DFT results

the reaction (Cp)* + O* → cyclo[CCHCHCHCH]* + OH* on Mo(111) by r2SCAN+rVV10//rev-vdW-DF2 (remark: not checked against measurements) -> reaction energy (each species adsorbed separately) 0.50 eV
elementary step SiBrI3* + * → SiBrI2* + I* on TaSi2(10-12) with Si termination by rev-vdW-DF2 (remark: not checked against measurements; the surface itself rearranges) -> reaction energy (each species adsorbed separately) -1.70 eV
reaction Ru(Me-amd)* → Ru* + Me-amd* on Ru(0001), Me-amd: N,N'-dimethylacetamidinate by rev-vdW-DF2 (remark: this method puts whole depositions too far uphill) -> reaction energy (each species adsorbed separately) -0.22 eV
non-crystalline HfAl2O5, reaction Al-O + H2O → Al-OH + H-O of one molecule with one Al-O bond, scission of one typical 1.77 Å bond, first shell of attacked Al: 4 O, of departing O: 2 Al + 1 Hf, O-centered angles involving this bond 113° and 142° by PBE0-D3(BJ) on r2SCAN+rVV10 geometries (remark: the same calculation in r2SCAN+rVV10 missed its lab check on reaction energies; a learned potential made the glass; other bonds change too; the search is unsure in glasses with a metal; the attacked bond doesn't fully break) -> reaction energy (from the free gas and the empty glass, negative if favourable) 0.56 eV